First-principles data

dwornikite (NiSO4·H2O) by revPBE => elastic constant C33 80.5 GPa, elastic constant C44 29.6 GPa, elastic constant C66 32.4 GPa
rock-salt KCl (space group Fm-3m) by r²SCAN+rVV10 => elastic constant C33 52.4 GPa, elastic constant C44 6.2 GPa, elastic constant C66 6.2 GPa; vs experiment: C44 = 6.31 GPa (NaCl type, single crystal, 298 K, adiabatic)